First-principles data

When K2TiSi3O9 (P63/m) is calculated with HSE, the calculated electronic band gap is 5.19 eV.

When Nb3TeI6Br (P3m1) is calculated with HSE, the calculated electronic band gap is 1.16 eV.

We ran r²SCAN on AgInS2 (Pnma) and found that its calculated electronic band gap is 0.84 eV. Experimentally, AgInS2 (phase not stated) has a band gap of 1.9 eV.

When Al3Mo2Sr3 (P4/nmm) is calculated with r²SCAN, the calculated electronic band gap is 0.00 eV.

When Ga2SbAs (Pna21) is calculated with G0W0 with spin-orbit coupling, the calculated electronic band gap is 0.97 eV. In experiments on GaAs0.5Sb0.5 (alloy, F-43m), the band gap is 0.81 eV.

We ran r2SCAN+U on FeO (P4_2/mmc) and found that its calculated electronic band gap is 1.36 eV.

When HfSi2O6 (C2/c) is calculated with HSE, the calculated electronic band gap is 7.44 eV.

We ran r²SCAN on GaSi (Pmma) and found that its calculated electronic band gap is 0.00 eV.